At the DFT-LDA level, a (10-10) film of CoAuSn4 (about 8 Å thick ({211} on the underlying cubic axes)) shows a density of states within about 0.2 eV of the Fermi level of 0.607 states/eV per atom.
According to GGA-PBEsol, RuZn$_{3}$ in I4/mmm has a density of states within about 0.2 eV of the Fermi level of 0.471 states/eV per atom.